DFT results

t-Hf0.5Zr0.5O2:Cr (P42/nmc) with 12.5% Cr on the cation sublattice and 3.12% charge-compensating V_O on the O sublattice, stress-free, one quasi-random Hf14Zr14Cr4O62 cell by hybrid DFT (HSE06) (remark: not checked against measurements; the tetragonal cell is distorted, and is tetragonal only on average) => shortest edge length of the pseudo-cubic unit cell 5.046 Å, intermediate pseudocubic lattice parameter 5.067 Å, longest edge of the pseudocubic cell 5.141 Å
tetragonal (P42/nmc) Hf0.5Zr0.5O2 with Cd on 6.25% of the cation sites and compensating vacancies on 3.12% of the O sites, stress-free, one quasi-random Hf15Zr15Cd2O62 cell by DFT (r2SCAN) (remark: not checked against measurements; the tetragonal cell is distorted, and is tetragonal only on average) => shortest edge length of the pseudo-cubic unit cell 5.112 Å, intermediate pseudocubic lattice parameter 5.113 Å, longest edge of the pseudocubic cell 5.166 Å
antipolar orthorhombic (Pbca) HfO2, clamped to the polar phase's (001) plane at -3% biaxial strain, in its own lowest orientation by DFT (r2SCAN) (remark: not checked against measurements) => shortest edge length of the pseudo-cubic unit cell 4.879 Å, intermediate pseudocubic lattice parameter 5.089 Å, longest edge of the pseudocubic cell 5.272 Å
O-deficient monoclinic Hf0.5Zr0.5O2 (P21/c) with 3.12% of O sites vacant and uncompensated, clamped to the polar phase's (111) plane at +2% biaxial strain, in its own lowest orientation, one quasi-random Hf16Zr16O62 cell by DFT (LDA) (remark: not checked against measurements) => shortest edge length of the pseudo-cubic unit cell 4.897 Å, intermediate pseudocubic lattice parameter 5.045 Å, longest edge of the pseudocubic cell 5.279 Å
antipolar orthorhombic (Pbca) HfO2 with Si on 6.25% of the cation sites, with the dopants filling adjacent cation planes in turn, normal to the polar phase's c axis, stress-free, Hf30Si2O64 cell by DFT (PBEsol) (remark: not checked against measurements) => shortest edge length of the pseudo-cubic unit cell 4.986 Å, intermediate pseudocubic lattice parameter 5.042 Å, longest edge of the pseudocubic cell 5.232 Å
monoclinic ZrO2, space group P21/c, doped with aluminum (6.25% of cation sites) and containing 1.56% compensating oxygen vacancies, clamped to the polar phase's (001) plane at 0% biaxial strain, in its own lowest orientation, one quasi-random Zr30Al2O63 cell by DFT (PBEsol) (remark: not checked against measurements) => shortest edge length of the pseudo-cubic unit cell 5.033 Å, intermediate pseudocubic lattice parameter 5.241 Å, longest edge of the pseudocubic cell 5.284 Å
t-ZrO2:Y (P42/nmc) with 12.5% Y on the cation sublattice and 3.12% charge-compensating V_O on the O sublattice, clamped to the polar phase's (001) plane at +2% biaxial strain, in its own lowest orientation, one quasi-random Zr28Y4O62 cell by DFT (LDA) (remark: not checked against measurements; the tetragonal cell is distorted, and is tetragonal only on average) => shortest edge length of the pseudo-cubic unit cell 5.019 Å, intermediate pseudocubic lattice parameter 5.157 Å, longest edge of the pseudocubic cell 5.324 Å
t-HfO2:Fe (P42/nmc) with 18.8% Fe on the cation sublattice and 4.69% charge-compensating V_O on the O sublattice, stress-free, one quasi-random Hf26Fe6O61 cell by DFT (LDA) (remark: not checked against measurements; the tetragonal cell is distorted, and is tetragonal only on average) => shortest edge length of the pseudo-cubic unit cell 4.983 Å, intermediate pseudocubic lattice parameter 5.011 Å, longest edge of the pseudocubic cell 5.065 Å